{"formula": "La4NiPt", "sg": "P21/m", "xc": "DFT-r2SCAN", "Pugh's ratio B/G": 2.95, "v_l [km s⁻¹]": 2.72, "v_t [km s⁻¹]": 1.32, "Debye sound velocity v_D [km s⁻¹]": 1.48, "Debye temperature [K]": 143, "κ_L,min [W/m·K]": 0.31}